Computed values

Within B2GP-PLYP-D3(BJ)//ωB97X-D3(BJ), the dissociation of gaseous HfCl2(NH3) into HfCl2 and NH3 (remark: not checked against measurements; spin-contaminated) is found to have a bond strength (BDE, 0 K) of 0.83 eV.

the dissociation of gaseous GeF(NH2)3 into GeF(NH2)2 and NH2 was studied in B2GP-PLYP-D3(BJ)//ωB97X-D3(BJ) (remark: not checked against measurements), where its bond strength (BDE, 0 K) equals 3.79 eV.

the gas-phase dissociation Ru(allyl)Br(CO)3 → RuBr(CO)3 + allyl was studied in PBE0-D3(BJ)//ωB97X-D3(BJ) (remark: not checked against measurements), where its bond strength (BDE, 0 K) equals 2.47 eV.

Within r2SCAN-D4//ωB97X-D3(BJ), the gas-phase dissociation SiCl4(PMe3) → SiCl3(PMe3) + Cl (remark: not checked against measurements) is found to have a bond strength (BDE, 0 K) of 4.03 eV.

Within CCSD(T)//ωB97X-D3(BJ), the gas-phase dissociation AlH2(OiPr) → AlH2 + OiPr (remark: not checked against measurements) is found to have a bond strength (BDE, 0 K) of 5.10 eV.

the gas-phase dissociation Si(NMe2)2(NEtMe) → Si(NMe2)(NEtMe) + NMe2 was studied in B2GP-PLYP-D3(BJ)//ωB97X-D3(BJ) (remark: not checked against measurements), where its bond strength (BDE, 0 K) equals 2.01 eV.

Within B2GP-PLYP-D3(BJ)//ωB97X-D3(BJ), the gas-phase dissociation AlH2(SMe) → AlH2 + SMe (remark: not checked against measurements) is found to have a bond strength (BDE, 0 K) of 3.85 eV.

Within CCSD(T)//ωB97X-D3(BJ), the gas-phase dissociation SiH2(NHMe2) → SiH2 + HNMe2 (remark: not checked against measurements) is found to have a bond strength (BDE, 0 K) of 1.42 eV.

Within r2SCAN-D4//ωB97X-D3(BJ), MnOCl → MnCl + O (gas phase) (remark: not checked against measurements) is found to have a bond strength (BDE, 0 K) of 4.26 eV.

GaCl2(OH) → GaCl(OH) + Cl (gas phase) was studied in r2SCAN-D4//ωB97X-D3(BJ) (remark: not checked against measurements), where its bond strength (BDE, 0 K) equals 4.13 eV.

Within ωB97M-V//ωB97X-D3(BJ), the gas-phase dissociation GaMe(NMe2) → Ga(NMe2) + CH3 (remark: not checked against measurements) is found to have a bond strength (BDE, 0 K) of 1.07 eV.

Within B2GP-PLYP-D3(BJ)//ωB97X-D3(BJ), the gas-phase dissociation RhFCl2 → RhFCl + Cl (remark: not checked against measurements) is found to have a bond strength (BDE, 0 K) of 2.00 eV.